Calculated properties

1. Zr-Co compound Zr2Co (No. 140): r2SCAN+rVV10 (remark: in its own antiferromagnetic order) total magnetic moment per atom 0.00 μB/atom
2. Magnéli phase O7V4: HSEsol (remark: in its own antiferromagnetic order) total magnetic moment per atom 0.00 μB/atom
3. thallium silver selenide (TlAgSe2) (No. 162): rev-vdW-DF2 total magnetic moment per atom 0.00 μB/atom
4. C14 Os2Sc: DFT-HSE06 total magnetic moment per atom 0.00 μB/atom
5. Mn-Ga compound MnGa4 (No. 229): DFT-PBEsol (remark: in its own antiferromagnetic order) total magnetic moment per atom 0.00 μB/atom
6. Cr2O4Si (No. 70): r2SCAN+D4 (remark: in its own antiferromagnetic order) total magnetic moment per atom 0.00 μB/atom
7. rutile F2Fe: r2SCANh (remark: in its own antiferromagnetic order) total magnetic moment per atom 0.00 μB/atom [expt.: F2Fe (amorphous): saturation moment per atom 1.3 μB (film, approximate; saturated at high field, below 21 K, magnetization)]
8. CaMn2O4 (Pbcm): r2SCANh (remark: in its own antiferromagnetic order) total magnetic moment per atom 0.00 μB/atom
9. filled skutterudite EuRu4Sb12: PBE0 total magnetic moment per atom 0.41 μB/atom [expt.: saturation moment per atom 0.365 μB (filled skutterudite, polycrystal, 2.1 K, saturated above 1 T)]
10. rock-salt EuSe: DFT-r2SCAN total magnetic moment per atom 3.50 μB/atom [expt.: saturation moment per atom 3.35 μB (0 K)]
11. hcp Co (P63/mmc): MS2 (remark: in its own antiferromagnetic order) total magnetic moment per atom 0.00 μB/atom [expt.: saturation moment per atom 1.71 μB (hcp)]
12. Ge2MnNa2Se6 (No. 140): rev-vdW-DF2 (remark: in its own antiferromagnetic order) total magnetic moment per atom 0.00 μB/atom
13. CdCl2-type Cl2Ni: BLYP (remark: it relaxed far from the starting structure) total magnetic moment per atom 0.67 μB/atom
14. gallium niobium sulfide (GaNb4S8) (No. 216): HSE06+D3 total magnetic moment per atom 0.00 μB/atom
15. pseudo-hollandite Cr5Se8Tl: vdW-DF3-opt2 total magnetic moment per atom 0.21 μB/atom
16. green phase BaCuO5Y2: PBE+D3 (remark: in its own antiferromagnetic order) total magnetic moment per atom 0.00 μB/atom
17. BiCu3O2(SeO3)2Cl (Pmmn): PBE+D3 (remark: in its own antiferromagnetic order) total magnetic moment per atom 0.00 μB/atom
18. MgCr2O4 (Fd-3m): r2SCAN+U (remark: in its own antiferromagnetic order) total magnetic moment per atom 0.00 μB/atom
19. Pt (Fm-3m): r2SCAN+D4 total magnetic moment per atom 0.00 μB/atom
20. bismuth manganese oxide (BiMnO3) (No. 15): BEEF-vdW total magnetic moment per atom 0.80 μB/atom [expt.: saturation moment per atom 0.72 μB (monoclinic perovskite)]
21. chromium boride (CrB) (No. 63): r2SCAN+rVV10 (remark: in its own antiferromagnetic order) total magnetic moment per atom 0.00 μB/atom
22. rhombohedral Ni3S2: r2SCAN+rVV10 total magnetic moment per atom 0.00 μB/atom
23. α′-NaO5V2: DFT (LDA) total magnetic moment per atom 0.00 μB/atom
24. BaGd2CuO5 (Pnma): r2SCANh (remark: in its own antiferromagnetic order) total magnetic moment per atom 0.00 μB/atom
25. rock-salt AsGd: vdW-DF3-opt2 total magnetic moment per atom 3.50 μB/atom
26. cerium boride (CeB6) (No. 221): HSE06+D3 (remark: in its own antiferromagnetic order) total magnetic moment per atom 0.00 μB/atom
27. thortveitite-type Mn2P2O7 (C2/m): PBE+U (remark: in its own antiferromagnetic order) total magnetic moment per atom 0.00 μB/atom
28. Heusler Pd2TiSn (Fm-3m): DFT (LDA) total magnetic moment per atom 0.00 μB/atom
29. hexagonal CrH (P63/mmc): HSEsol (remark: in its own antiferromagnetic order) total magnetic moment per atom 0.00 μB/atom
30. hexagonal GePd2: DFT-PBE total magnetic moment per atom 0.00 μB/atom
31. cerium oxide (Ce2O3) (No. 164): AM05 total magnetic moment per atom 0.40 μB/atom
32. C15 GdIr2: DFT-HSE06 total magnetic moment per atom 2.36 μB/atom [expt.: saturation moment per atom 2.28 μB (cubic Laves)]